First-principles data

r2SCAN gives monoclinic Ge1 Mg1 O8 P2 (space group C2/m, no. 12) an electron band mass of 0.60 mₑ.